| compound | system | functional | remark | ΔG‡ component at 25 °C from the electronic energy in vacuum [kJ/mol] | continuum solvation correction ΔΔG_solv to the free-energy barrier at 25 °C [kJ/mol] | vibrational zero-point term in the activation Gibbs energy at T = 25 °C [kJ/mol] | thermal enthalpy contribution to the Gibbs free energy of activation at 25 °C [kJ/mol] | entropic contribution (−TΔS‡) to the Gibbs free energy of activation at 25 °C [kJ/mol] |
|---|---|---|---|---|---|---|---|---|
| aqueous oxidation of the Si-Si bond of Si(OH)-Si at a corner of a ten-atom cage cut from silicon and capped with H, as on a (111) face (a cluster model of silicon) by H2O2 | 3 further explicit waters, etchant at 1 mol/L, multistep oxidation | ωB97M-V/SMD//B3LYP-D4 | this method missed its lab check | -22.5 | 55.6 | 2.6 | -0.7 | 57.4 |